Calculated properties

compound & system & theory & remark & log10 of the equilibrium fractional coverage by the intact molecule, ignoring reactions (250 °C) \\
\hline
methylated a-SiO$_2$ (SiOCH model) with 2.8 Si-CH$_3$ and 1.4 OH per nm² & H2 adsorbed on a full inhibitor layer of hexamethyldisilazane (bound by SiMe3(NHSiMe3) + H* → SiC3H9* + SiC3H11N; 0.7 per nm²), in-plane cell area 1.45 nm², pressure of the gas 10 Pa & transition-state theory on optB88-vdW//r²SCAN+rVV10 & r2SCAN+rVV10 missed its lab check on layers' densities and losses; one patch of a glass that a learned potential made; the slab may have a lower form & -7.4 \\